First-principles data

[r2SCAN] AgTaO3 [Pnma]: electron mass (along a) = 0.46 m_e, electron mass (along c) = 0.48 m_e, electron mass (along b) = 0.55 m_e
[r2SCAN+rVV10] C12H10Cl2N2Zn [P-1, no. 2]: electron mass (at 12° from b) = 3.0 m_e, electron mass (at 10° from a) = 5.5 m_e, electron mass (at 10° from the normal to the ab plane) = 13 m_e
[r2SCAN+rVV10] C18H10F2N2O [P-1, no. 2]: electron mass (at 16° from [111]) = 3.1 m_e, electron mass (at 16° from c) = 7.1 m_e, electron mass (at 20° from [1−10]) = 28 m_e
[r2SCAN+U+rVV10] KPbVBr6 [P-31c, no. 163]: electron mass (in the ab plane) = 12 m_e, electron mass (along c) = 48 m_e
[r2SCAN] Na4Dy3PuS8 [R-3m, no. 166]: electron mass (in the ab plane) = 5.5 m_e
[r2SCAN+rVV10] Rb2AcPuS4 [P2/m, no. 10]: electron mass (along b) = 2.8 m_e, electron mass (at 9° from the normal to the bc plane) = 24 m_e
[r2SCAN+rVV10] Rb2CuBr7 [I4/mmm, no. 139]: electron mass (in the ab plane) = 0.17 m_e
[r2SCAN] La2CF2 [P-3m1, no. 164]: electron mass (in the ab plane) = 0.67 m_e, electron mass (along c) = 0.93 m_e
[r2SCAN+rVV10] RbSb4F13 [I4/m, no. 87]: electron mass (in the ab plane) = 2.4 m_e, electron mass (along c) = 1.1 m_e
[r2SCAN+rVV10] C26H32N10NiS2 [P-1, no. 2]: electron mass (at 9° from b) = 18 m_e
[r2SCAN] ordered Cs0.5K1.5MgSn [Pm, no. 6]: electron mass (along b) = 0.21 m_e, electron mass (along [10−1]) = 0.45 m_e, electron mass (at 2° from [101]) = 0.97 m_e
[r2SCAN] CsCuSc2S4 [Cmcm, no. 63]: electron mass (along a) = 0.43 m_e, electron mass (along c) = 3.1 m_e, electron mass (along b) = 5.6 m_e
[r2SCAN+rVV10] Tl2LaP2S7 [C2/m]: electron mass (along b) = 0.71 m_e, electron mass (at 5° from the normal to the ab plane) = 1.4 m_e, electron mass (at 5° from a) = 3.4 m_e
[r2SCAN+U] ZnNiTcO4 [P1, no. 1]: electron mass (at 16° from [10−1]) = 3.9 m_e, electron mass (at 13° from the normal to the ab plane) = 6.0 m_e, electron mass (at 21° from [1−10]) = 10 m_e
[r2SCAN] NaLiZnS2 [P3m1, no. 156]: electron mass (in the ab plane) = 0.21 m_e, electron mass (along c) = 0.37 m_e
[r2SCAN+rVV10] C2H10F10N2Np2 [C2/c, no. 15]: electron mass (along c) = 19 m_e, electron mass (along b) = 20 m_e
[r2SCAN+rVV10] C10H21NO7Zn [P-1, no. 2]: electron mass (at 4° from a) = 4.8 m_e, electron mass (at 8° from [1−1−1]) = 26 m_e, electron mass (at 4° from [01−1]) = 43 m_e
[r2SCAN+U] ErCrO3 [Pnma, no. 62]: electron mass (along a) = 1.3 m_e, electron mass (along c) = 1.3 m_e, electron mass (along b) = 1.6 m_e
[r2SCAN] K5PuO6 [C2/m, no. 12]: electron mass (at 4° from [10−1]) = 21 m_e, electron mass (at 2° from [101]) = 30 m_e
[r2SCAN] Rb4BiPu3O12 [I4/mmm, no. 139]: electron mass (in the ab plane) = 0.84 m_e, electron mass (along c) = 1.8 m_e
[r2SCAN+rVV10] TlCaPS4 [P2_1/m, no. 11]: electron mass (normal to the ab plane) = 0.48 m_e, electron mass (along a) = 0.74 m_e, electron mass (along b) = 0.81 m_e
[r2SCAN+rVV10] Gd3CBr5 [P-1, no. 2]: electron mass (at 13° from the normal to the bc plane) = 2.1 m_e, electron mass (at 2° from b) = 5.6 m_e, electron mass (at 2° from the normal to the ab plane) = 45 m_e
[r2SCAN] HgP2 [P43212]: electron mass (in the ab plane) = 0.27 m_e, electron mass (along c) = 0.22 m_e
[r2SCAN+rVV10] TlAuCl2F2 [C2/c, no. 15]: electron mass (at 12° from the normal to the bc plane) = 1.9 m_e, electron mass (along b) = 2.4 m_e, electron mass (at 12° from c) = 9.6 m_e
[r2SCAN+rVV10] Fr3PtH5 [P4/mbm, no. 127]: electron mass (in the ab plane) = 0.83 m_e, electron mass (along c) = 0.63 m_e
[r2SCAN] Rb2TiMoN4 [I-4, no. 82]: electron mass (in the ab plane) = 0.56 m_e, electron mass (along c) = 0.79 m_e
[r2SCAN] CaGaSbO5 [C2/c, no. 15]: electron mass (at 15° from the normal to the bc plane) = 0.37 m_e, electron mass (across that direction) = 0.36 m_e
[r2SCAN+rVV10] ordered W0.75Mo0.25TeSe [P-6m2, no. 187]: electron mass (in the ab plane) = 0.47 m_e
[r2SCAN] YBiO4 [P2/c, no. 13]: electron mass (at 2° from a) = 0.31 m_e, electron mass (at 2° from the normal to the ab plane) = 0.52 m_e, electron mass (along b) = 0.52 m_e
[r2SCAN+rVV10] Sr6BiSb2As [P2_1/c, no. 14]: electron mass (at 8° from c) = 0.18 m_e, electron mass (along b) = 0.20 m_e, electron mass (at 8° from the normal to the bc plane) = 0.21 m_e
[r2SCAN] Ag4TiS4 [I-42m, no. 121]: electron mass (in the ab plane) = 1.0 m_e, electron mass (along c) = 4.1 m_e
[r2SCAN+U] MnCr2SnO6 [R3, no. 146]: electron mass (in the ab plane) = 1.6 m_e, electron mass (along c) = 2.1 m_e